ωB97X-D3(BJ) predicts that the encounter complex in the gas-phase protolytic reaction of ZrF4 with N2H4 yielding Zr(NH2NH)F3 and HF (calculated as a singlet) has an entropy change from the isolated reactants at 298 K and 1 bar of -139.2 J/(mol K) and a net charge of the first reactant fragment from Hirshfeld population analysis of -0.24 e.